| crystal | symmetry | theory | remark | V/N [Å3/atom] |
|---|---|---|---|---|
| cesium indium sulfide (CsInS2) | R-3m | GGA-PBEsol | - | 26 |
| intermetallic NiPt3 | R-3m | HSE | doubtful | 15 |